First-principles data

Task: estimate the r²SCAN result for a free-standing (110) slab, 0.63 nm thick, of AlRu (space group Pm-3m) (d = 3 ML, current parallel to [1-10], T = 300 K) (remark: not checked against measurements).
Answer: conductance per unit width in the ballistic limit 7.01 G₀/nm, ballistic electrical conductance divided by cross-section area 0.858 ×10¹⁵ S/m², ratio of ballistic conductance per cross-sectional area to that of the bulk 0.631 and conductivity normalised by its bulk value at the same constant τ 0.514

Task: estimate the ωB97M-V//r2SCAN+rVV10 with a CCSD(T) cluster correction result for the etch step (*O)3Si(OH) + HCl(g) → (*O)2SiCl(OH) + *OH (HCl breaking the Si-O back bond) on amorphous SiO2 with 4.1 OH per nm² (at a site where one Si atom starts bonded to O at 1.59, O at 1.61, O at 1.64, O at 1.65 Å, 1.45 nm² cell) (remark: not checked against measurements; one patch of a glass that a learned potential made; one site of one small amorphous model; the surface is metastable, as it has a lower form).
Answer: reactant adsorption energy before reaction (negative means binding) -0.39 eV and E(product) − E(separated reactants) 0.62 eV

Task: estimate the RPBE-D3//r2SCAN+rVV10 result for AlCl3/aminated m-HfO2(001) (3.8 μ-NH2 and 3.8 μ-OH per nm²) (undissociated, 0.95 molecules/nm²) (remark: not checked against measurements; counts from the monomer, though the vapour can be largely dimers; the surface is metastable, as it has a lower form).
Answer: Ead (negative values indicate attraction to the surface) -2.18 eV

Task: estimate the r2SCAN+rVV10 result for the reaction Si-N + NH3 → Si-NH2 + H-N of one molecule with one Si-N bond in amorphous SiOCN with 11% H (modelled as Si40O40N18C10H14) (at one 1.73 Å bond picked as typical, with the attacked Si bonded to 2 O, 1 N and 1 C, and the leaving N to 3 Si at angles of 116° and 118° to the bond) (remark: this method missed its lab check on reaction energies; the glass is a bond-switching model; the attacked bond doesn't fully break).
Answer: product-state energy with the free molecule plus empty glass as the zero of energy (negative = more stable) 1.68 eV